Calculated properties

Crystal; Space group; System; Theory; Remark; Result
TaNbMo₆; P4/mmm, tetragonal; lattice fixed to that of TaNbCo₆; RPBE; -; density of states within about 0.2 eV of the Fermi level 0.816 states/eV per atom
CoNiSi2; Pmn21; on the lattice of CoNiGe2; DFT (PBE); -; density of states within about 0.2 eV of the Fermi level 0.355 states/eV per atom
Fe2PtNi; Cmmm; +3% biaxial strain in the (010) plane; DFT (r2SCAN); -; "density of states within about 0.2 eV of the Fermi level 0.657 states/eV per atom; mean Fermi velocity 4.349 10⁵ m/s; spin polarisation near the Fermi level -61.76 %; largest spin moment on one atom 3.093 μB"
Mo2Co; Fm-3m; -; revPBE; not the ground state; "density of states within about 0.2 eV of the Fermi level 1.341 states/eV per atom; mean Fermi velocity 3.284 10⁵ m/s; spin polarisation near the Fermi level 2.70 %"